First-principles data

## V6Mo in P-1
LDA results
theoretical bandgap energy: 0.00 eV

## BiCa4Te2Br(100) in I4/mmm, No. 139, 15.7 Å film
HSE06 results
theoretical bandgap energy: 1.88 eV

## AlBAs2 in P-4m2, (100) surface, 16.4 Å film
TASK results
theoretical bandgap energy: 0.74 eV

## Pt2B(010) in Fddd, No. 70, 4.3 Å film
HSE06 results
theoretical bandgap energy: 0.00 eV